Computed values

## CaAg4MgO4 (C2)
r2SCAN results
V/N: 17.3 Å^3/atom

## N5Sc2TaZr (C2/m), no spin
r2SCAN results
V/N: 12.5 Å^3/atom

## NbO3Sc (Pca21)
r2SCAN results
V/N: 11.8 Å^3/atom

## Nb3U (P21/m)
r2SCAN results
V/N: 18.7 Å^3/atom

## Cu3Mg4Zn11 (P-1)
r2SCAN results
V/N: 14.8 Å^3/atom

## BiO6Y3 (Ibca)
r2SCAN+rVV10 results
V/N: 15.4 Å^3/atom

## Cu4Mg3Fe2Al8Te20 (I-42m)
r2SCAN results
V/N: 30.1 Å^3/atom

## C2Mo3 (R-3c)
r2SCAN results
V/N: 11.7 Å^3/atom

## Cd3Cr9S16 (P-4m2)
r2SCAN results
V/N: 19.1 Å^3/atom

## Al3O5 (Immm)
r2SCAN results
V/N: 9.0 Å^3/atom

## InIr2O6 (P21/m)
r2SCAN results
V/N: 11.5 Å^3/atom

## YScO3 (Ibca)
r2SCAN+rVV10 results
V/N: 13.3 Å^3/atom

## Ba2CrN4Sc (P-1)
r2SCAN results
V/N: 17.0 Å^3/atom

## BaIrTe3 (C2/c)
r2SCAN results
V/N: 32.9 Å^3/atom

## TiGe5 (P21/m)
r2SCAN results
V/N: 20.3 Å^3/atom

## O5SrZr2 (P-62m)
r2SCAN results
V/N: 15.1 Å^3/atom

## CuIr2O6 (C2/m)
r2SCAN+U+rVV10 results
V/N: 10.8 Å^3/atom

## MoO6Sn3 (P21/c)
r2SCAN+rVV10 results
V/N: 14.7 Å^3/atom

## AlCrN5Sc3 (P3m1)
r2SCAN results
V/N: 10.2 Å^3/atom

## LaPt (Cmcm)
r2SCAN results
V/N: 25.3 Å^3/atom

## β-O2Pt (Pnnm), no spin
r2SCAN results
V/N: 10.7 Å^3/atom

## CrNb11O12 (I4/mmm)
r2SCAN results
V/N: 12.3 Å^3/atom

## RhInSb2 (Immm)
r2SCAN+rVV10 results
V/N: 25.6 Å^3/atom

## MnInGaAlO6 (Pna21)
r2SCAN results
V/N: 10.8 Å^3/atom